Task: estimate the r2SCAN result for BaSb2O4 (C2/c).
Answer: density 5.66 g/cm³, energy above competing phases 62 meV/atom and cohesive energy 4.56 eV/atom

Task: estimate the r2SCAN result for tetragonal Ta5Ni4P4 (I4/m, No. 87).
Answer: density 12.25 g/cm³, energy above competing phases -68 meV/atom, cohesive energy 6.38 eV/atom and states at Fermi level 0.35 per eV per atom